Simulation summary

Q: What does r2SCAN give for GdPt [Pnma]?
A: The gadolinium 5d occupation number per atom is 2.0, the centroid of the occupied Gd 5d PDOS (EF = 0) is -2.80 eV, the gadolinium 4f occupation number per atom is 7.1, the centroid of the occupied Gd 4f PDOS (EF = 0) is -5.32 eV, the platinum 5d occupation number per atom is 9.0 and the centroid of the occupied Pt 5d PDOS (EF = 0) is -3.41 eV.

Q: What does r2SCAN give for GdPtSn [Pnma]?
A: The gadolinium 5d occupation number per atom is 2.1, the centroid of the occupied Gd 5d PDOS (EF = 0) is -2.62 eV, the gadolinium 4f occupation number per atom is 7.1, the centroid of the occupied Gd 4f PDOS (EF = 0) is -5.54 eV, the platinum 5d occupation number per atom is 9.0 and the centroid of the occupied Pt 5d PDOS (EF = 0) is -3.54 eV.